triclinic Tl2SiSe3 (#2) | DFT (PBEsol) (remark: without LO-TO splitting) | ω_max(Γ): 444 1/cm
trigonal BiAgSeS (#156) | HSE06 hybrid DFT (remark: without LO-TO splitting) | ω_max(Γ): 288 1/cm